ordered Mg0.5Hg0.5S (P-4m2) | DFT-r2SCAN | averaged Mg self-IFC 107 N/m | averaged Hg self-IFC 70 N/m | averaged S self-IFC 119 N/m
Bi2Te2S (R3m) | r2SCAN+rVV10 | averaged Bi self-IFC 77 N/m | averaged Te self-IFC 76 N/m | averaged S self-IFC 59 N/m
BaBi2O4 (C2/m) | r2SCAN+rVV10 | averaged Ba self-IFC 105 N/m | averaged Bi self-IFC 272 N/m | averaged O self-IFC 147 N/m
Y2PtN2 (I4/mmm) | DFT-r2SCAN | averaged Y self-IFC 193 N/m | averaged Pt self-IFC 164 N/m | averaged N self-IFC 189 N/m
CoNiSi (Pnma) | DFT-r2SCAN | averaged Co self-IFC 171 N/m | averaged Ni self-IFC 182 N/m | averaged Si self-IFC 185 N/m
La4Rh3 (I-43d) | DFT-r2SCAN | averaged La self-IFC 67 N/m | averaged Rh self-IFC 33 N/m
Ag3PSe4 (Pmn2_1) | DFT-r2SCAN | averaged Ag self-IFC 45 N/m | averaged P self-IFC 242 N/m | averaged Se self-IFC 118 N/m
K2BeO2 (P2_1/c) | DFT-r2SCAN | averaged K self-IFC 48 N/m | averaged Be self-IFC 324 N/m | averaged O self-IFC 195 N/m